Calculated properties

Calculations on lead metaantimonate (10-11) grown on strontium metaantimonate (10-11) with r²SCAN+rVV10 with HSE06 band edges yield a valence band offset of PbSb2O6 with respect to SrSb2O6 of 1.60 eV and a conduction band offset of PbSb2O6 with respect to SrSb2O6 of -0.0436 eV. With r²SCAN+rVV10 with HSE06 band edges, we obtain for Fm-3m KCl(100) on Pm-3m BaZrO3(100) a valence band offset of KCl with respect to BaZrO3 of -0.649 eV and a conduction band offset of KCl with respect to BaZrO3 of 1.27 eV.